Calculations on a free-standing (110) film of 10 cation layers cut from rock salt (Fm-3m) MgO (2×2 cell, with 2 × (O replaced by NH) on each face per 50 Å² cell) with r2SCAN+rVV10 (remark: not checked against measurements; sensitive to the arrangement of H) yield an eff. coordination no., cation layer 7 from the higher-vacuum-level side of 6.0, an eff. coordination no., cation layer 8 from the higher-vacuum-level side of 6.0, an eff. coordination no., cation layer 9 from the higher-vacuum-level side of 5.9 and an eff. coordination no., cation layer 10 from the higher-vacuum-level side of 3.9.
Calculations on a free-standing (011) film of 8 cation layers cut from monoclinic (P21/c) Hf0.5Zr0.5O2 (Hf and Zr in alternate planes, with 2 H2O taken up on each face per 38 Å² cell) with r2SCAN+rVV10 (remark: not checked against measurements; sensitive to the arrangement of H) yield an eff. coordination no., cation layer 7 from the higher-vacuum-level side of 6.7 and an eff. coordination no., cation layer 8 from the higher-vacuum-level side of 6.1.
Calculations on a polar o-phase (Pca21) ZrO2 (011) film with 8 layers of metal ions and vacuum on both sides (polar axis c, with 1 × (O replaced by 2 Cl) on each face per 38 Å² cell, faces named by its polarization as cut) with r2SCAN+rVV10 (remark: not checked against measurements; the film left that phase as it relaxed, and what it became depends on the search) yield an effective coordination number in cation layer 7, counted from the positively polarized surface of 6.8 and an effective coordination number in cation layer 8, counted from the positively polarized surface of 5.8.
Calculations on a polar o-phase (Pca21) HfO2 (011) film with 8 layers of metal ions and vacuum on both sides (polar axis c, with 5 H2O taken up on each face per 37 Å² cell) with r2SCAN+rVV10 (remark: not checked against measurements) yield an effective coordination number in cation layer 7, counted from the positively polarized surface of 6.7 and an effective coordination number in cation layer 8, counted from the positively polarized surface of 6.5.